DFT results

crystal; system; theory; remark; intrinsic switching field from the maximum slope of the energy path, forward [MV/cm]; backward-switching intrinsic Ec, from the steepest gradient of the energy–polarization path [MV/cm]
charge-compensated Gd/Sc co-doped polar orthorhombic Hf0.5Zr0.5O2 (Pca2_1) with Gd on 3.12% and Sc on 3.12% of cation sites and vacancies on 1.56% of O sites; zero stress, single Hf15Zr15GdScO63 SQS, homogeneous polarization switching via the tetragonal phase; GGA-PBEsol; "the same calculation in r2SCAN+rVV10 missed its lab check; real films switch at far lower fields"; 9.2; 8.3
polar orthorhombic (Pca21) Hf0.5Zr0.5O2 with In on 3.12% of the cation sites and Ta on 3.12% of the cation sites; stress-free, one quasi-random Hf15Zr15InTaO64 cell, uniform polarization reversal through the tetragonal structure; r²SCAN+rVV10; "this method missed its lab check; real films switch at far lower fields"; 14.3; 15.0
wurtzite Al0.67Sc0.33N with Ga on 8.33% of the cation sites; (0001) film at 0% biaxial strain, one quasi-random Al28Sc16Ga4N48 cell, uniform polarization reversal through the layered hexagonal structure; DFT-LDA; "the same calculation in r2SCAN+rVV10 missed its lab check; real films switch at far lower fields"; 19.7; 19.8
polar Pca2₁ phase of Hf0.5Zr0.5O2 with 12.5 cat.% Sc and 12.5 cat.% Nb; 0 GPa, one Hf12Zr12Sc4Nb4O64 quasirandom supercell, spatially uniform +P to −P switching, cross-plane oxygen motion through Pbcm; r²SCAN+rVV10; "this method missed its lab check; real films switch at far lower fields"; 15.8; 15.3
wurtzite-type AlN with scandium substituted on 41.7% of the cation sites; (0001) layer under equibiaxial strain of 0%, one Al28Sc20N48 special quasi-random cell, domain-wall-free polarity inversion through the h-BN-like layered structure; r²SCAN+rVV10; "this method missed its lab check; real films switch at far lower fields"; 17.6; 17.8
polar Pca2₁ phase of ZrO2 with 3.12 cat.% Ca and compensating vacancies on 1.56% of O sites; (001) thin film, in-plane biaxial strain 0%, one Zr31CaO63 quasirandom supercell, homogeneous ferroelectric switching with the path passing through the tetragonal polymorph; r²SCAN+rVV10; "this method missed its lab check; real films switch at far lower fields"; 8.0; 5.8
wurtzite AlN with 8.33% B and 8.33% Lu on the cation sublattice; no applied stress, one quasirandom Al40B4Lu4N48 supercell, single-domain homogeneous reversal by way of the h-BN-type structure; r²SCAN; "the same calculation in r2SCAN+rVV10 missed its lab check; real films switch at far lower fields"; 29.8; 32.2
Pca2₁ ZrO2 with 6.25% Ge on the cation sites; (111) thin film, in-plane biaxial strain -1%, one Zr30Ge2O64 quasirandom supercell, homogeneous ferroelectric switching along the Pbcm path in which O²⁻ penetrates the cation planes; DFT-LDA; "the same calculation in r2SCAN+rVV10 missed its lab check; real films switch at far lower fields"; 15.8; 16.1
Pca2₁ Hf0.5Zr0.5O2 with 6.25% Ce on the cation sites; (111) thin film, in-plane biaxial strain +2%, one Hf15Zr15Ce2O64 quasirandom supercell, homogeneous ferroelectric switching with the path passing through the tetragonal polymorph; GGA-PBEsol; "the same calculation in r2SCAN+rVV10 missed its lab check; the tetragonal structure is distorted; real films switch at far lower fields"; 9.4; 8.8
polar Pca2₁ phase of Hf0.5Zr0.5O2 with 3.12 cat.% Ca and compensating vacancies on 1.56% of O sites; (001) thin film, in-plane biaxial strain +3%, one Zr16Hf15CaO63 quasirandom supercell, homogeneous ferroelectric switching along the Pbcm path in which O²⁻ penetrates the cation planes; DFT-LDA; "the same calculation in r2SCAN+rVV10 missed its lab check; real films switch at far lower fields"; 15.3; 15.3
polar Pca2₁ phase of Hf0.5Zr0.5O2 with 3.12 cat.% Zn and compensating vacancies on 1.56% of O sites; at zero stress, one Zr16Hf15ZnO63 SQS realization, spatially uniform switching, roles of polar and spacer layers exchanged; r²SCAN; "the same calculation in r2SCAN+rVV10 missed its lab check; another path to the same state is lower; real films switch at far lower fields"; 14.3; 11.6
Mg,O-codoped wurtzite AlN with 8.33% of the cation sites occupied by Mg and 8.33% of the anion sites by O; no applied stress, one quasirandom Al44Mg4N44O4 supercell, single-domain homogeneous reversal by way of the h-BN-type structure; r²SCAN+rVV10; "this method missed its lab check; real films switch at far lower fields"; 27.0; 27.1
polar Pca2₁ phase of HfO2 with 3.12 cat.% Mg and compensating vacancies on 1.56% of O sites; (111) thin film, in-plane biaxial strain +3%, one Hf31MgO63 quasirandom supercell, homogeneous ferroelectric switching along the Pbcm path in which O²⁻ penetrates the cation planes; DFT-LDA; "the same calculation in r2SCAN+rVV10 missed its lab check; real films switch at far lower fields"; 20.9; 19.6
wurtzite-type AlN with gallium substituted on 50% of the cation sites; no applied stress, one quasirandom Al24Ga24N48 supercell, single-domain homogeneous reversal by way of the h-BN-type structure; DFT-LDA; "the same calculation in r2SCAN+rVV10 missed its lab check; real films switch at far lower fields"; 40.4; 40.4
wurtzite Al0.67Sc0.33N with Gd on 12.5% of the cation sites; stress-free, one quasi-random Al26Sc16Gd6N48 cell, uniform polarization reversal through the layered hexagonal structure; r²SCAN; "the same calculation in r2SCAN+rVV10 missed its lab check; real films switch at far lower fields"; 15.1; 14.4
polar Pca2₁ phase of ZrO2 with 3.12 cat.% Cd and compensating vacancies on 1.56% of O sites; at zero stress, one Zr31CdO63 SQS realization, spatially uniform switching, roles of polar and spacer layers exchanged; GGA-PBEsol; "the same calculation in r2SCAN+rVV10 missed its lab check; real films switch at far lower fields"; 8.7; 7.7
wurtzite GaN with La on 16.7% of the cation sites; (0001) film at +2% biaxial strain, one quasi-random Ga40La8N48 cell, uniform polarization reversal through the layered hexagonal structure; r²SCAN+rVV10; "this method missed its lab check; real films switch at far lower fields"; 34.0; 34.0
wurtzite AlN with Sc on 50% of the cation sites; (0001) film at +1% biaxial strain, one quasi-random Al24Sc24N48 cell, uniform polarization reversal through the layered hexagonal structure; r²SCAN; "the same calculation in r2SCAN+rVV10 missed its lab check; real films switch at far lower fields"; 8.6; 8.2
polar Pca2₁ phase of HfO2 with 3.12 cat.% Sr and compensating vacancies on 1.56% of O sites; (111) thin film, in-plane biaxial strain 0%, one Hf31SrO63 quasirandom supercell, homogeneous ferroelectric switching with the path passing through the tetragonal polymorph; r²SCAN; "the same calculation in r2SCAN+rVV10 missed its lab check; the tetragonal structure is distorted; real films switch at far lower fields"; 19.0; 11.6
polar Pca2₁ phase of Hf0.5Zr0.5O2 with 12.5 cat.% Y and 12.5 cat.% Nb; zero stress, single Hf12Zr12Y4Nb4O64 SQS, homogeneous polarization switching via the tetragonal phase; r²SCAN; "the same calculation in r2SCAN+rVV10 missed its lab check; real films switch at far lower fields"; 7.3; 9.4
wurtzite GaN with B on 12.5% of the cation sites; stress-free, one quasi-random Ga42B6N48 cell, uniform polarization reversal through the layered hexagonal structure; r²SCAN+rVV10; "this method missed its lab check; real films switch at far lower fields"; 37.3; 37.3
Al- and F-doped o-ZrO2 (Pca2₁), Al on 3.12% of cation sites and F on 1.56% of anion sites; 0 GPa, one Zr31AlO63F quasirandom supercell, spatially uniform +P to −P switching, cross-plane oxygen motion through Pbcm; DFT-LDA; "the same calculation in r2SCAN+rVV10 missed its lab check; real films switch at far lower fields"; 12.5; 12.5
polar orthorhombic (Pca21) ZrO2 with Y on 12.5% of the cation sites and compensating vacancies on 3.12% of the O sites, with the dopants filling adjacent cation planes in turn, normal to the polar phase's a axis; stress-free, Zr28Y4O62 cell, uniform polarization reversal through the tetragonal structure; GGA-PBEsol; "the same calculation in r2SCAN+rVV10 missed its lab check; the polar phase is strongly distorted; includes an atom's hop to another site; real films switch at far lower fields"; 6.9; 6.8
Pca2₁ HfO2 with 6.25% Ti on the cation sites; (001) thin film, in-plane biaxial strain -1%, one Hf30Ti2O64 quasirandom supercell, homogeneous ferroelectric switching with the path passing through the tetragonal polymorph; GGA-PBEsol; "the same calculation in r2SCAN+rVV10 missed its lab check; real films switch at far lower fields"; 18.6; 19.1
Ce-doped ZrO2 in the polar Pca2₁ phase, 12.5% of cation sites, with the dopants aggregated on neighbouring sites; Zr28Ce4O64 cell at zero stress, coherent polarization reversal via the tetragonal structure; DFT-LDA; "the same calculation in r2SCAN+rVV10 missed its lab check; real films switch at far lower fields"; 7.2; 7.2
polar orthorhombic (Pca21) Hf0.5Zr0.5O2 with Ca on 6.25% of the cation sites and W on 6.25% of the cation sites; stress-free, one quasi-random Hf14Zr14Ca2W2O64 cell, uniform polarization reversal with oxygen crossing the cation planes, through Pbcm; DFT-LDA; "the same calculation in r2SCAN+rVV10 missed its lab check; real films switch at far lower fields"; 17.4; 17.3
wurtzite-type GaN with boron substituted on 16.7% of the cation sites; (0001) layer under equibiaxial strain of +1%, one Ga40B8N48 special quasi-random cell, domain-wall-free polarity inversion through the h-BN-like layered structure; r²SCAN; "the same calculation in r2SCAN+rVV10 missed its lab check; real films switch at far lower fields"; 35.8; 34.7
polar Pca2₁ phase of Hf0.5Zr0.5O2 with 12.5 cat.% In and 12.5 cat.% Nb; zero stress, single Hf12Zr12In4Nb4O64 SQS, homogeneous polarization switching via the tetragonal phase; r²SCAN; "the same calculation in r2SCAN+rVV10 missed its lab check; real films switch at far lower fields"; 8.1; 12.5
polar Pca2₁ phase of HfO2 with 12.5 cat.% Sc and 12.5 cat.% Ta; 0 GPa, one Hf24Sc4Ta4O64 quasirandom supercell, spatially uniform +P to −P switching, cross-plane oxygen motion through Pbcm; GGA-PBEsol; "the same calculation in r2SCAN+rVV10 missed its lab check; real films switch at far lower fields"; 19.2; 18.1
polar Pca2₁ phase of ZrO2 with 6.25 cat.% Y and 6.25 cat.% Ta; (001) thin film, in-plane biaxial strain -2%, one Zr28Y2Ta2O64 quasirandom supercell, homogeneous ferroelectric switching along the Pbcm path in which O²⁻ penetrates the cation planes; DFT-LDA; "the same calculation in r2SCAN+rVV10 missed its lab check; real films switch at far lower fields"; 16.8; 17.2
charge-compensated La/Sc co-doped polar orthorhombic Hf0.5Zr0.5O2 (Pca2_1) with La on 3.12% and Sc on 3.12% of cation sites and vacancies on 1.56% of O sites; 0 GPa, one Hf15Zr15LaScO63 quasirandom supercell, spatially uniform +P to −P switching, cross-plane oxygen motion through Pbcm; r²SCAN; "the same calculation in r2SCAN+rVV10 missed its lab check; real films switch at far lower fields"; 16.9; 17.0
wurtzite-type Al0.75Sc0.25N with lanthanum substituted on 16.7% of the cation sites; (0001) layer under equibiaxial strain of +1%, one Al28Sc12La8N48 special quasi-random cell, domain-wall-free polarity inversion through the h-BN-like layered structure; r²SCAN; "the same calculation in r2SCAN+rVV10 missed its lab check; real films switch at far lower fields"; 24.3; 26.2